First-principles data

According to r²SCAN, an O atom (bonded to 1 In, 1 Ga and 1 Zn at 1.89 to 2.10 Å) in InGaZnO4 in a low-density amorphous state at 5.53 g/cm³ (defect-free, quenched sample 2) (remark: such values missed their lab check; a learned potential made the glass; the sign means little, as η is near 1) has a quadrupole coupling C_Q of ¹⁷O of 3.77 MHz and a field-gradient asymmetry η of 0.92.